DFT results

Task: estimate the r2SCAN+U result for CoCrZrO5 (space group P21/c).
Answer: calculated Eg^dir 1.40 eV

Q: What does r2SCAN+rVV10 give for Ni2Sb2Se5 (space group P2/m)?
A: The total magnetic moment per atom is 0.01 μB per atom.

Q: What does r2SCAN give for Mn4Ge (space group I4/m)?
A: The total magnetic moment per atom is 0.00 μB per atom.

Task: estimate the r2SCAN result for Cu2RuO6 (space group P63/mcm).
Answer: largest atomic magnetic moment 0.62 Bohr magnetons, μ0M 0.26 T and magnitude of the spin polarization at the Fermi level 97 %

Q: What does r2SCAN give for phase II Na2SO4?
A: The D_calc is 2.73 g/cm3, the energy relative to competing phases is 6 meV atom⁻¹ and the E_coh is 4.32 eV atom⁻¹.
As measured, Na2SO4 (Fddd) has a cohesive energy of 4.26 eV per atom (enthalpy of atomisation at 298 K). As measured, Na2SO4 (thenardite, Fddd) has a density of 2.664 g/cm³ (298 K).

Task: estimate the r2SCAN+rVV10 result for VBi3 (space group Cmce).
Answer: largest atomic magnetic moment 2.40 Bohr magnetons, μ0M 0.00 T, magnitude of the spin polarization at the Fermi level 0.00 % and energy change from FM to the most stable non-FM ordering -162 meV per magnetic atom

Task: estimate the r2SCAN result for W7Mo8Co (space group Pm-3m).
Answer: D_calc 14.10 g/cm3, energy relative to competing phases 68 meV atom⁻¹, E_coh 6.54 eV atom⁻¹ and D(EF) 0.59 per eV per atom

Q: What does r2SCAN give for CaAlGe3 (space group R3m)?
A: The total magnetic moment per atom is 0.00 μB per atom.

Task: estimate the r2SCAN result for MgMn7 (space group Im-3m).
Answer: bulk modulus B0 73 GPa

Task: estimate the r2SCAN result for YCrMoN4 (space group Pc).
Answer: formation energy per atom -0.93 eV atom⁻¹

Task: estimate the r2SCAN result for MgAl2Se4 (space group Fd-3m).
Answer: atomic volume 22.2 Å³/atom

Q: What does r2SCAN+rVV10 give for MgRu2Te5 (space group Pmn21)?
A: The atomic volume is 24.6 Å³/atom.

Task: estimate the r2SCAN+rVV10 result for Cr2Mo2Te5 (space group P-1).
Answer: atomic volume 25.0 Å³/atom

Task: estimate the rev-vdW-DF2 result for HgTe (space group Pnma).
Answer: total magnetic moment per atom 0.00 μB per atom

Q: What does r2SCAN+rVV10 give for ScP3N6 (space group P21) (no spin)?
A: The atomic volume is 10.9 Å³/atom.

Task: estimate the G₀W₀@r2SCAN (with r2SCAN's spin-orbit coupling added) result for rhombohedral InSe.
Answer: calculated Eg^dir (G0W0+SOC) 1.41 eV and calculated Eg,dir − Eg (G0W0+SOC) 0.00 eV

Task: estimate the r2SCAN result for Y2VMnC3 (101) (space group C2/m).
Answer: surface energy 1.60 J m-2

Q: What does r2SCAN give for PdVSe4 (space group P63/mmc)?
A: The bulk modulus B0 is 40 GPa.

Task: estimate the r2SCAN result for W4Si (space group I4/m).
Answer: atomic volume 15.1 Å³/atom

Task: estimate the r2SCAN+rVV10 result for GeC (space group Immm).
Answer: D_calc 4.37 g/cm3, energy relative to competing phases 296 meV atom⁻¹, E_coh 5.59 eV atom⁻¹ and D(EF) 0.26 per eV per atom

Q: What does r2SCAN+U give for FeZrO4 (space group P21/c)?
A: The atomic volume is 10.8 Å³/atom.

Q: What does B3LYP give for PtWO4 (space group P21/m) (no spin)?
A: The calculated E_gap is 1.88 eV.

Q: What does r2SCAN give for LiNbO3-type MgSiO3?
A: The G is 155 GPa and the Young's modulus is 384 GPa.
Measurements on MgSiO3 (perovskite, Pnma) find a shear modulus of 184.2 GPa (298 K, Voigt-Reuss-Hill average). Measurements on MgSiO3 (phase not stated) find a Young's modulus of 90 GPa (ceramic).

Task: estimate the r2SCAN+rVV10 result for Ti2AuZnSb3 (space group P42/mmc) (remark: the magnetic order is undecided).
Answer: largest atomic magnetic moment 0.19 Bohr magnetons, μ0M 0.01 T, magnitude of the spin polarization at the Fermi level 1 % and energy change from FM to the most stable non-FM ordering -1 meV per magnetic atom

Task: estimate the r2SCAN+U result for Zn2FeScO5 (space group P2/m).
Answer: total magnetic moment per atom 0.00 μB per atom

Task: estimate the r2SCAN result for the (10-11) surface of Li3In3Bi2 (space group R-3m).
Answer: surface energy 0.47 J m-2

Q: What does r2SCAN give for MnNi2 (103) (space group I4/mmm)?
A: The work function φ is 4.86 eV.

Task: estimate the r2SCAN result for Ba4CuO4 (space group Cm).
Answer: atomic volume 21.5 Å³/atom

Task: estimate the r2SCAN+U+rVV10 result for Cr2GeO5 (space group P-1).
Answer: largest atomic magnetic moment 2.40 Bohr magnetons, μ0M 0.00 T and energy change from FM to the most stable non-FM ordering -21 meV per magnetic atom

Task: estimate the constrained RPA (on r2SCAN's bands without spin) result for LiNb2O5 (space group Cmcm).
Answer: cRPA Hund's coupling J for the frontier d bands 0.30 eV, frontier d-band interaction-to-bandwidth ratio U/W (cRPA) 1.25 and U_cRPA (frontier d bands) 3.6 eV

Q: What does r2SCAN give for BaSrCa2Si2 (021) (space group Pmn21)?
A: The surface energy is 0.72 J m-2.

Task: estimate the r2SCAN result for Sc4Fe7Si (space group P-3m1).
Answer: largest atomic magnetic moment 2.68 Bohr magnetons, μ0M 0.00 T, magnitude of the spin polarization at the Fermi level 0.00 % and energy change from FM to the most stable non-FM ordering -26 meV per magnetic atom